Computed values

HSE06 on r2SCAN geometries predicts that an O atom (bonded to 3 Ga; 2.47 Å from the defect) at an O vacancy with one H 2.1 Å away (charge -1; as H on metal; the missing O was bonded to 3 Ga; the metals nearest to the vacant site are Ga at 1.5 Å, Ga at 1.7 Å, Ga at 2.5 Å, Ga at 3.5 Å and Zn at 3.5 Å) in amorphous GaZnO_x (Ga/Zn = 5/1) (remark: such values missed their lab check; a learned potential made the glass; metals trap two of the electrons; the sign means little, as η is near 1) has a C_Q (e²qQ/h) of ¹⁷O of 3.56 MHz.

HSE06 on r2SCAN geometries predicts that an O atom (bonded to 2 Ga and 1 Zn at 1.81 to 1.94 Å) in amorphous GaZnO_x (Ga/Zn = 2/1) (quenched structure 5, no defects) (remark: such values missed their lab check; a learned potential made the glass) has a C_Q (e²qQ/h) of ¹⁷O of 5.19 MHz.

r²SCAN gives an O atom (bonded to 2 In and 1 Zn; 3.59 Å from the defect) at an O vacancy (charge 0; the missing O was bonded to 1 In and 2 Zn; nearest metals Zn at 1.7 Å, In at 1.8 Å, Zn at 2.3 Å, Zn at 3.4 Å and Zn at 3.5 Å) in amorphous InZnO_x (In/Zn = 1/1) (remark: such values missed their lab check; a learned potential made the glass; the structure isn't a minimum in HSE06) a C_Q (e²qQ/h) of ¹⁷O of 3.72 MHz and an asymmetry ηQ of the quadrupole coupling tensor of 0.43.

HSE06 on r2SCAN geometries gives an O atom (bonded to 3 Ga; 3.43 Å from the defect) at an O vacancy holding one H (charge +1; as H on metal; the missing O was bonded to 3 Ga; nearest metals Ga at 1.6 Å, Ga at 2.8 Å, Ga at 2.9 Å, In at 3.1 Å and Ga at 3.5 Å) in amorphous InGaO_x (In/Ga = 1/2) (remark: such values missed their lab check; a learned potential made the glass) a C_Q (e²qQ/h) of ¹⁷O of 5.59 MHz.